DFT results

r2SCAN+rVV10 gives the Pt2Si(112)/Cr2AlC(10-10) interface a W_sep of 2.17 J/m2, a shortest interatomic distance across the interface of 2.39 Å and a work function of Pt2Si minus that of Cr2AlC of 0.95 eV.

r2SCAN+rVV10 predicts that the GaSb(110)/PbTi3O7(100) interface has a W_sep of 0.43 J/m2, a shortest interatomic distance across the interface of 1.88 Å and an interface dipole potential of 0.94 eV.

r2SCAN+rVV10 gives Pnma LaYO3(110) on P63/mmc InGaO3(0001) a W_sep of 3.02 J/m2, a shortest interatomic distance across the interface of 1.82 Å and an interface dipole potential of -2.16 eV.

r2SCAN+rVV10 gives the CaAl4O7(100)/rhombohedral LaAlO3(10-11) interface a W_sep of 1.99 J/m2, a shortest interatomic distance across the interface of 1.86 Å and an interface dipole potential of 0.55 eV.

r2SCAN+rVV10 predicts that Sc(0001) on BN(0001) (layered boron nitride structure) (remark: this method failed its lab check) has a W_sep of 0.74 J/m2, an interfacial work of adhesion (bounded above by 2γ of the metal) of 0.74 J/m2 and a wetting angle θ of 120 deg.

r2SCAN+rVV10 gives the Cd(10-10)/Cu2CdGeSe4(001) interface (remark: this method failed a lab check: work of separation) a W_sep of 0.74 J/m2.

r2SCAN+rVV10 predicts that the PdTe(10-11)/hexagonal CdSe(10-10) interface (remark: this method failed a lab check: work of separation) has a W_sep of 0.60 J/m2.

r2SCAN+rVV10 predicts that the CaMg2Bi2(0001)/CaCd2P2(0001) interface has a W_sep of 0.91 J/m2, a shortest interatomic distance across the interface of 2.70 Å and an interface dipole potential of 0.29 eV.